Computed values

monoclinic Ta<sub>3</sub>O<sub>6</sub>N (space group Cm, monoclinic) by r2SCAN+rVV10 -> conduction-band density of states effective mass 1.12 m_0, hole DOS mass 4.82 m_0, minimum energy separation to the next conduction band for states near the CBM 0.31 eV, smallest principal value of the conduction-band effective mass tensor 0.47 m_0, electron effective mass in the heaviest direction 3.22 m_0, abs(E<sub>c</sub>↑ − E<sub>c</sub>↓) 0.00 eV
thortveitite (scandium disilicate) by r2SCAN+rVV10 -> conduction-band density of states effective mass 2.04 m_0, hole DOS mass 5.73 m_0, minimum energy separation to the next conduction band for states near the CBM 0.57 eV, smallest principal value of the conduction-band effective mass tensor 1.84 m_0, electron effective mass in the heaviest direction 2.56 m_0, abs(E<sub>c</sub>↑ − E<sub>c</sub>↓) 0.00 eV
orthorhombic BaZn<sub>2</sub>O<sub>3</sub> (space group Immm, orthorhombic) by r2SCAN+rVV10 -> conduction-band density of states effective mass 0.33 m_0, hole DOS mass 2.89 m_0, minimum energy separation to the next conduction band for states near the CBM 2.02 eV, smallest principal value of the conduction-band effective mass tensor 0.31 m_0, electron effective mass in the heaviest direction 0.39 m_0, abs(E<sub>c</sub>↑ − E<sub>c</sub>↓) 0.00 eV
CdAlSbTe (space group R3m) by r2SCAN+rVV10 -> conduction-band density of states effective mass 0.11 m_0, hole DOS mass 1.04 m_0, minimum energy separation to the next conduction band for states near the CBM 0.39 eV, smallest principal value of the conduction-band effective mass tensor 0.11 m_0, electron effective mass in the heaviest direction 0.12 m_0, abs(E<sub>c</sub>↑ − E<sub>c</sub>↓) 0.00 eV